Computed values

GGA-PBE run on SnGe₂N₄ [Cc], antimony atom occupying a germanium lattice site (site 2 of 2), substituted fraction x = 1/8 finished: lattice constant a = 6.990 Å, lattice constant b = 10.29 Å, lattice constant c = 6.166 Å, mean distance from the doped site to its 4 nearest neighbours = 2.136 Å, change in volume per atom = 2.760 %
GGA-PBE run on BiRb₂K [F4̄3m] finished: bulk modulus = 10 GPa
DFT-LDA run on Al2O3 [P3121], (0001) surface, 8.3 Å film finished: electron affinity = 3.86 eV; vs experimental value: Al2O3 (amorphous): electron affinity 3 eV
RPBE+D3 run on ordered AlAs₀.₅Sb₀.₅ [P1], neutral antimony-site vacancy (site 3 of 3), relative to the pure elements, supercell of 24 atoms (remark: doubtful: it includes the strain energy of another functional's geometry) finished: defect formation energy = 3.22 eV
PBE+D3(BJ) run on ordered Zn₀.₅Cd₀.₅CO₃ [R3̄] finished: volume = 10.6 Å³/atom
PW91 run on IrRhZnGe [F-43m], (110) surface, 8.6 Å film finished: density of states within about 0.2 eV of the Fermi level = 0.518 states/eV per atom
GGA-PBEsol run on ordered Sn₀.₅Ge₀.₂₅Si₀.₂₅(112̄0) slab [R3m], H-terminated 4.2 Å slab finished: surface energy relative to the bulk and H2 molecules = 0.219 J/m²
GGA-PBEsol run on tetragonal zirconium trialuminide, zinc atom occupying an aluminum lattice site (site 2 of 3), 8.33% Zn doping finished: density of states within about 0.4 eV of the Fermi level = 0.276 states/eV per atom
PET-MAD-S 1.6 (machine-learned potential) run on alpha-tantalum hemicarbide, titanium atom occupying a tantalum lattice site, substituted fraction x = 1/18 finished: substitution energy = -0.24 eV
HSE06@PBE run on ordered Mg₀.₅Zn₀.₅O [P4/mmm] finished: calculated band gap = 3.26 eV; vs experimental value: Mg0.5Zn0.5O (alloy): band gap 4.5 eV (film)
BLYP run on ordered W₀.₅Mo₀.₅Te₂ [Cm], 2D sheet, 2 layers thick (remark: doubtful) finished: electron affinity = 3.50 eV
HSE06@PBE run on α-cristobalite silica(001) slab [P4₁2₁2], d_slab = 6.8 Å finished: electron affinity = 3.68 eV; vs experimental value: SiO2 (phase not stated): electron affinity 0.9 eV
GGA-PBE run on ordered AlP₀.₄As₀.₆(112̄0) slab [R3m], d_slab = 8.0 Å finished: mean distance to the nearest neighbour = 2.394 Å, distance between the film's outermost nuclei = 6.620 Å, shortest distance between two atoms = 2.336 Å
AM05 run on NbTiSi₄ [Amm2] finished: density of states within about 0.4 eV of the Fermi level = 0.396 states/eV per atom
HSEsol run on MnSb₂Se₄ [P1̄] (remark: not the ground state) finished: largest spin moment on one atom = 4.479 μB
MACE-MPA-0 (machine-learned potential) run on Co₂CSe [Pmn2₁] finished: volume = 11.9 Å³/atom
GGA-PBE run on AlVO₃ [R3̄] finished: density of states within about 0.2 eV of the Fermi level = 0.516 states/eV per atom, spin polarisation near the Fermi level = 100 %, largest spin moment on one atom = 1.814 μB
HSE06@PBE run on silver indium telluride(110) slab [I4̄2d], d_slab = 9.0 Å finished: ionization energy = 5.52 eV
PET-OMat-S+D3(BJ) (machine-learned potential) run on AlIn3P2As2 [Pm] finished: volume = 25.5 Å³/atom
revTPSS run on In₆Te₂SSe₃, 2D sheet (remark: doubtful) finished: ionization energy = 5.75 eV
DFT-LDA run on Ga6Te2SSe3, sheet finished: calculated band gap = 1.54 eV
GGA-PBEsol run on ordered Ga₀.₅Al₀.₅N [Cm] (remark: doubtful: it includes the strain energy of another functional's geometry) finished: energy of formation = -0.98 eV/atom
GGA-PBEsol run on TiHf₂C₃ [Immm] finished: energy of formation = -0.94 eV/atom
GGA-PBE run on beta-tin-type indium antimonide(100) slab [I4̄m2], d_slab = 17.4 Å finished: density of states within about 0.2 eV of the Fermi level = 0.434 states/eV per atom
r2SCAN meta-GGA run on IrTiSi₂(001) slab [P2₁/m], d_slab = 12.0 Å finished: density of states within about 0.2 eV of the Fermi level = 0.505 states/eV per atom
GGA-PBE run on Bh PtCo(112̄0) slab [P6̄m2], d_slab = 6.7 Å finished: net moment = 1.16 μB/atom
GGA-PBEsol run on WHf(100) slab [Cmmm], d_slab = 6.7 Å (remark: doubtful: it includes the strain energy of another functional's geometry) finished: surface energy = 2.54 J/m2
BLYP run on scheelite-type zirconium germanate(001) slab, d_slab = 7.9 Å finished: calculated band gap = 3.90 eV
vdW-DF-cx run on BaSrTi2O6 [Pm], neutral O vacancy (site 3 of 4), 30-atom cell (remark: doubtful: the moment doesn't fit the electron count, so bands are partly filled on this k-mesh) finished: net spin moment of the cell = 0.905 μB, largest spin moment on one atom = 0.222 μB
GGA-PBE run on AlIn₂Sb₃ [P3m1], neutral aluminum self-interstitial, 36-atom supercell finished: largest shift of a host atom = 2.721 Å
PBEsol+D3(BJ) run on BiSbTe₃ [R3m], 2D sheet, 2 layers thick finished: electron affinity = 4.25 eV
r2SCAN meta-GGA run on Cd2HgSeTe2 [P3m1], (11-20) surface, 9.0 Å film finished: surface energy = 0.21 J/m2